Computed values

Compound, Space group, Functional, Magnetic anisotropy energy density K calculated self-consistently with r²SCAN [MJ/m³], Self-consistent r2SCAN magnetic anisotropy energy per magnetic atom [meV]
Fe2MnGa, Immm, "r²SCAN with spin-orbit coupling, self-consistent", 0.18, 0.0192
Pd21Mn11, #123, "r²SCAN with spin-orbit coupling, self-consistent", -0.50, -0.136
Ni7Fe2, #162, "r²SCAN with spin-orbit coupling, self-consistent", 0.59, 0.040
Ni15Fe4Li, #123, "r²SCAN with spin-orbit coupling, self-consistent", -0.19, -0.014
Fe7Co2, P-3m1, "r²SCAN with spin-orbit coupling, self-consistent", 0.22, 0.0158
Fe6Ge2Si, #189, "r²SCAN with spin-orbit coupling, self-consistent", -0.455, -0.052
NiAs-type iron monoantimonide, #194, "r²SCAN with spin-orbit coupling, self-consistent", 2.06, 0.475
Co15Mn2Y2, #166, "r²SCAN with spin-orbit coupling, self-consistent", 1.25, 0.112
V2Ti3Ge3, #193, "r²SCAN with spin-orbit coupling, self-consistent", -0.293, -0.111
FeTc2B2, #127, "r²SCAN with spin-orbit coupling, self-consistent", 1.91, 0.6025
Mn6NiPdN2, P4/mmm, "r²SCAN with spin-orbit coupling, self-consistent", -0.11, -0.0138
Pd5Mn, #189, "r²SCAN with spin-orbit coupling, self-consistent", 1.29, 0.721